Calculated properties

Task: estimate the r2SCAN result for AuZn<sub>2</sub>Sn in Cm, No. 8.
Answer: field gradient Vzz (Sn) 11.5 ×10²¹ V/m² and field gradient's asymmetry (Sn) 0.89

Task: estimate the r²SCAN+U result for Ba2ScMoO6 in I4/mmm.
Answer: field gradient Vzz (Ba) -3.64 ×10²¹ V/m², field gradient's asymmetry (Ba) 0.00, quadrupole coupling size (Ba) 20.7 MHz, highest NQR line (Ba) 10.4 MHz, field gradient Vzz (Sc) 2.01 ×10²¹ V/m² and field gradient's asymmetry (Sc) 0.02

Q: What does r²SCAN+rVV10 give for BaMnSiSe<sub>4</sub> in P2<sub>1</sub>/m, No. 11?
A: The field gradient Vzz (Ba) is -3.14 ×10²¹ V/m², the field gradient's asymmetry (Ba) is 0.25, the quadrupole coupling size (Ba) is 17.9 MHz, the highest NQR line (Ba) is 9.05 MHz, the field gradient Vzz (Mn) is -2.93 ×10²¹ V/m² and the field gradient's asymmetry (Mn) is 0.97.

Q: What does r2SCAN give for Fe5Pt6Ge in Immm?
A: The field gradient Vzz (Ge) is 1.42 ×10²¹ V/m², the field gradient's asymmetry (Ge) is 0.55, the quadrupole coupling size (Ge) is 6.75 MHz and the highest NQR line (Ge) is 1.10 MHz.

Task: estimate the r²SCAN+rVV10 result for C<sub>8</sub>H<sub>14</sub>CuN<sub>4</sub>O<sub>8</sub> in P2<sub>1</sub>/c, No. 14.
Answer: field gradient Vzz (Cu) -15.9 ×10²¹ V/m², field gradient's asymmetry (Cu) 0.23, quadrupole coupling size (Cu) 84.5 MHz and highest NQR line (Cu) 42.6 MHz

Task: estimate the r2SCAN result for Hf<sub>3</sub>Mn<sub>2</sub>Ga<sub>4</sub> in C2/m, No. 12.
Answer: field gradient Vzz (Mn) 5.48 ×10²¹ V/m², field gradient's asymmetry (Mn) 0.09, quadrupole coupling size (Mn) 43.7 MHz and highest NQR line (Mn) 13.1 MHz

Task: estimate the r²SCAN+U+rVV10 result for CuSb2F12 in P-1.
Answer: field gradient Vzz (Cu) 30.1 ×10²¹ V/m², field gradient's asymmetry (Cu) 0.29, quadrupole coupling size (Cu) 160 MHz, highest NQR line (Cu) 81.0 MHz, field gradient Vzz (Sb) 5.57 ×10²¹ V/m² and field gradient's asymmetry (Sb) 0.25

Task: estimate the r2SCAN result for LaAuSi<sub>3</sub> in I4mm, No. 107.
Answer: field gradient Vzz (La) -2.48 ×10²¹ V/m², field gradient's asymmetry (La) 0.00, quadrupole coupling size (La) 12.4 MHz and highest NQR line (La) 2.65 MHz

Q: What does r2SCAN give for CaGdNi<sub>2</sub>Zn in Imm2, No. 44?
A: The field gradient Vzz (Ca) is -1.70 ×10²¹ V/m², the field gradient's asymmetry (Ca) is 0.55, the quadrupole coupling size (Ca) is 1.68 MHz, the highest NQR line (Ca) is 0.349 MHz, the field gradient Vzz (Gd) is 12.4 ×10²¹ V/m² and the field gradient's asymmetry (Gd) is 0.42.

Task: estimate the r2SCAN result for ZrAs<sub>2</sub>O<sub>7</sub> (zirconium pyroarsenate) in Pnnm, No. 58.
Answer: field gradient Vzz (Zr) 1.39 ×10²¹ V/m², field gradient's asymmetry (Zr) 0.74, quadrupole coupling size (Zr) 5.91 MHz, highest NQR line (Zr) 1.63 MHz, field gradient Vzz (As) 12.4 ×10²¹ V/m² and field gradient's asymmetry (As) 0.04

Q: What does r2SCAN give for Ca<sub>3</sub>Cu<sub>8</sub>Sn<sub>4</sub> in P6<sub>3</sub>mc, No. 186?
A: The field gradient Vzz (Ca) is -1.25 ×10²¹ V/m², the field gradient's asymmetry (Ca) is 0.49, the quadrupole coupling size (Ca) is 1.23 MHz and the highest NQR line (Ca) is 0.257 MHz.

Task: estimate the r²SCAN+rVV10 result for CuYSrTe3 in No. 11.
Answer: field gradient Vzz (Cu) 1.51 ×10²¹ V/m², field gradient's asymmetry (Cu) 0.02, quadrupole coupling size (Cu) 8.02 MHz and highest NQR line (Cu) 4.01 MHz

Task: estimate the r2SCAN result for Y<sub>2</sub>Cu<sub>3</sub>AuGe<sub>4</sub> in P-4m2, No. 115.
Answer: field gradient Vzz (Y) 2.54 ×10²¹ V/m² and field gradient's asymmetry (Y) 0.29

Task: estimate the r²SCAN+rVV10 result for Ca<sub>2</sub>SnP in Cmcm, No. 63.
Answer: field gradient Vzz (Sn) -6.03 ×10²¹ V/m², field gradient's asymmetry (Sn) 0.28, field gradient Vzz (P) 1.90 ×10²¹ V/m² and field gradient's asymmetry (P) 0.73

Task: estimate the r²SCAN+U+rVV10 result for CsFeI4 in Ccce.
Answer: field gradient Vzz (I) 32.8 ×10²¹ V/m², field gradient's asymmetry (I) 0.22, quadrupole coupling size (I) 546 MHz and highest NQR line (I) 162 MHz

Q: What does r2SCAN give for Ta<sub>3</sub>GeC<sub>2</sub> in P6<sub>3</sub>/mmc, No. 194?
A: The field gradient Vzz (Ge) is -14.8 ×10²¹ V/m², the field gradient's asymmetry (Ge) is 0.00, the quadrupole coupling size (Ge) is 70.0 MHz, the highest NQR line (Ge) is 11.7 MHz and the field gradient Vzz (C) is -0.01 ×10²¹ V/m².

Task: estimate the r²SCAN+U+rVV10 result for Ni(HSeO<sub>3</sub>)<sub>2</sub>·4H<sub>2</sub>O in C2/c, No. 15.
Answer: field gradient Vzz (Ni) -2.41 ×10²¹ V/m², field gradient's asymmetry (Ni) 0.69, quadrupole coupling size (Ni) 9.43 MHz, highest NQR line (Ni) 5.08 MHz, field gradient Vzz (Se) -36.2 ×10²¹ V/m² and field gradient's asymmetry (Se) 0.35

Task: estimate the r2SCAN result for ScRuPdAl in Pmmm, No. 47.
Answer: field gradient Vzz (Sc) -1.93 ×10²¹ V/m², field gradient's asymmetry (Sc) 0.44, quadrupole coupling size (Sc) 10.3 MHz, highest NQR line (Sc) 2.16 MHz, field gradient Vzz (Ru) 7.59 ×10²¹ V/m² and field gradient's asymmetry (Ru) 0.27

Task: estimate the r2SCAN result for brownmillerite Sr<sub>2</sub>ScGaO<sub>5</sub>.
Answer: field gradient Vzz (Sr) 5.19 ×10²¹ V/m², field gradient's asymmetry (Sr) 0.60, quadrupole coupling size (Sr) 38.2 MHz, highest NQR line (Sr) 6.18 MHz, field gradient Vzz (Sc) 6.35 ×10²¹ V/m² and field gradient's asymmetry (Sc) 0.31

Q: What does r2SCAN give for SrPt<sub>2</sub>S<sub>3</sub> in P4<sub>1</sub>2<sub>1</sub>2, No. 92?
A: The field gradient Vzz (Sr) is 3.95 ×10²¹ V/m², the field gradient's asymmetry (Sr) is 0.76, the quadrupole coupling size (Sr) is 29.1 MHz and the highest NQR line (Sr) is 4.62 MHz.

Q: What does r²SCAN+U give for CaNi<sub>3</sub>(CO<sub>3</sub>)<sub>4</sub> in R32, No. 155?
A: The field gradient Vzz (Ca) is -1.93 ×10²¹ V/m², the field gradient's asymmetry (Ca) is 0.00, the quadrupole coupling size (Ca) is 1.91 MHz, the highest NQR line (Ca) is 0.409 MHz, the field gradient Vzz (Ni) is 0.69 ×10²¹ V/m² and the field gradient's asymmetry (Ni) is 0.07.

Q: What does r²SCAN+rVV10 give for CuTa<sub>2</sub>S<sub>6</sub> in C2/m, No. 12?
A: The field gradient Vzz (Cu) is 0.87 ×10²¹ V/m², the field gradient's asymmetry (Cu) is 0.78, the quadrupole coupling size (Cu) is 4.62 MHz, the highest NQR line (Cu) is 2.53 MHz, the field gradient Vzz (Ta) is -16.1 ×10²¹ V/m² and the field gradient's asymmetry (Ta) is 0.51.

Task: estimate the r2SCAN result for LaPtO<sub>3</sub> in C2/m, No. 12.
Answer: field gradient Vzz (La) -16.0 ×10²¹ V/m², field gradient's asymmetry (La) 0.71, quadrupole coupling size (La) 79.8 MHz and highest NQR line (La) 16.2 MHz

Task: estimate the r2SCAN result for Pt<sub>2</sub>ZnGa<sub>4</sub> in R-3m, No. 166.
Answer: field gradient Vzz (Zn) -11.7 ×10²¹ V/m², field gradient's asymmetry (Zn) 0.00, quadrupole coupling size (Zn) 34.6 MHz and highest NQR line (Zn) 10.4 MHz